DFT results

Calculations on Rb3AgPb4 (Pmmn) with r²SCAN yield a volume of 41.9 Å³ per atom.

With G0W0@r2SCAN (with r2SCAN's spin-orbit coupling added), we obtain for SrHg2Te3 (Cc) a calculated least direct gap by G0W0 with spin-orbit coupling of 1.11 eV and a calculated excess of the least direct gap over the band gap by G0W0 with spin-orbit coupling of 0.12 eV.